First-principles data

[a learned potential, harmonic, on a structure that the potential relaxed and DFT didn't] tribasic sodium phosphate in No. 57: lowest cell-doubling zone-boundary phonon frequency (MLIP, imaginary modes shown as negative) = -31 cm^-1